Simulation summary

crystal	symmetry	case	theory	remark	isotropic ²⁷Al HFCC [MHz]	²⁷Al anisotropic hyperfine constant b (A∥ = a + 2b) [MHz]
α-Al2O3	-	interstitial iridium atom, charge +2, spin 1/2, about Ci symmetry, nucleus: Al with 6 O at 1.81 to 1.99 Å, 3.75 Å from the atom with the most spin, mean of 2 alike	HSE06	the isotropic part lacks core polarization	8.67	1.30
wurtzite AlN	P63mc	Pd on Al's site, charge +1, spin 1, about C3v symmetry, nucleus: Al with 4 N at 1.87 to 1.89 Å, 3.18 Å from the atom with the most spin, mean of 6 alike	PBEsol on HSE06 geometries	the isotropic part lacks core polarization	1.84	0.90